Computed values

rev-vdW-DF2 gives the band of the skeletal bend at Si bonded to two C, N and O (mixed with the Si-N stretch of N bonded to two C and Si; skeletal bend at N bonded to two C and Si; one mode per cell) at the reacting site after the step O-H* + SiMe3(NC4H8) → O-SiMe2(NC4H8)* + CH4 on α-cristobalite SiO₂(101) surface with 4.9 single silanol groups per nm² (A_cell = 1.6 nm²) (remark: such values missed their lab check in r2SCAN+rVV10; the product may have lower forms; less sure, as it couples to atoms that were held) a harmonic vibrational wavenumber ν̃ of 428 1/cm.